Simulation summary

| Compound | Symmetry | System | Theory | Remark | Result |
|---|---|---|---|---|---|
| ZnGeAs2 (zinc germanium diarsenide) | R3m | neutral interstitial Li atom, supercell size: 28 atoms | revPBE+D3(BJ) | - | average DOS within approximately ±0.4 eV of the Fermi level 0.164 states/eV per atom |
| δ-MoN | P63mc | - | SCAN | - | average DOS within approximately ±0.4 eV of the Fermi level 0.374 states/eV per atom |
| WHfN2 | P3 | neutral W-on-Hf antisite defect (6-fold site), supercell size: 36 atoms | DFT (PBE) | - | average DOS within approximately ±0.4 eV of the Fermi level 0.274 states/eV per atom |
| MoWNb2S8 | Pmm2 | - | GFN1-xTB (tight binding) | doubtful: the average over energy may be far from the value at the Fermi level itself, and can even change the other way | average DOS within approximately ±0.4 eV of the Fermi level 0.474 states/eV per atom |
| Al2CoRu | Fm-3m | Fe substitutional on Ru, substitution level 1/8 | DFT (PBE) | doubtful | average DOS within approximately ±0.4 eV of the Fermi level 0.523 states/eV per atom |
| Pd2CaAs2 | P4/mmm | - | DFT-LDA | - | average DOS within approximately ±0.4 eV of the Fermi level 0.441 states/eV per atom |
| Ge3C | P3m1 | neutral C monovacancy (site 1 of 2), supercell size: 32 atoms | DFT (PBEsol) | - | average DOS within approximately ±0.4 eV of the Fermi level 0.186 states/eV per atom |
| Y2C2IBr | - | two-dimensional structure | DFT-LDA | - | average DOS within approximately ±0.4 eV of the Fermi level 0.262 states/eV per atom |
| Hf2S2SeTe | P3m1 | Zr substitutional on Hf (6-fold site), substitution level 1/8 | r²SCAN+D3(BJ) | - | average DOS within approximately ±0.4 eV of the Fermi level 0.170 states/eV per atom |
| TiPtSe2Te2 | P-3m1 | Bi substituting for Pt, 1 in 4 | r²SCAN+D3(BJ) | - | average DOS within approximately ±0.4 eV of the Fermi level 0.546 states/eV per atom; spin polarization ratio near the Fermi energy 8.41 %; net spin magnetization integrated over the cell 0.271 Bohr magnetons; highest spin moment of any atom 0.076 Bohr magnetons |
| SnSrP | P4/nmm | Sb substitutional on Sn, 25% Sb doping | LAK | doubtful | average DOS within approximately ±0.4 eV of the Fermi level 0.233 states/eV per atom |
| Y2BNBr2 | - | C substituting for N in a sheet, 1 in 4 | DFT (PBE) | - | average DOS within approximately ±0.4 eV of the Fermi level 0.269 states/eV per atom |
| CSi3 | Fmm2 | - | GFN1-xTB (tight binding) | - | average DOS within approximately ±0.4 eV of the Fermi level 0.059 states/eV per atom |
| Mn2P (dimanganese phosphide) | P-62m | Se substitutional on P (site 1 of 2), 16.7% Se doping | DFT (PBE) | - | average DOS within approximately ±0.4 eV of the Fermi level 0.836 states/eV per atom; spin polarization ratio near the Fermi energy 18.78 %; net spin magnetization integrated over the cell 21.64 Bohr magnetons; highest spin moment of any atom 2.708 Bohr magnetons |
| Nb2C (niobium hemicarbide) | P-3m1 | P substitutional on C, substitution level 1/9 | DFT (PBEsol) | - | average DOS within approximately ±0.4 eV of the Fermi level 0.526 states/eV per atom |
| VWS4 | P-6m2 | P substitutional on S (next to 3 W), 25% P doping | TPSS | doubtful: the run may have ended in a false, metastable or unconverged electronic or spin state | average DOS within approximately ±0.4 eV of the Fermi level 0.732 states/eV per atom; net spin magnetization integrated over the cell 0.003 Bohr magnetons; highest spin moment of any atom 0.001 Bohr magnetons |